First-principles data

Q: What does DFT (LDA) give for SrScSi4 (I-4m2)?
A: The electronic DOS in a window of about ±0.2 eV centered on the Fermi energy is 0.378 states/eV per atom.

Task: estimate the hybrid DFT (HSE06) result for a neutral O vacancy (next to 3 Fe and 1 Mg) in MgGeFe4O8 (F-43m) (28-atom cell).
Answer: M_tot per cell 34.01 Bohr magnetons and largest atomic spin magnetic moment 3.897 Bohr magnetons

Q: What does DFT (PBE) give for Ni1 Ru1(110) (P4/mmm) (5.5 Å film)?
A: The electronic DOS in a window of about ±0.2 eV centered on the Fermi energy is 1.680 states/eV per atom.

Q: What does DFT (PBEsol) give for Cd1 Pb1 Se1 Sn2 Te3 (Pmmm)?
A: The volume per atom is 29.2 Å³/atom.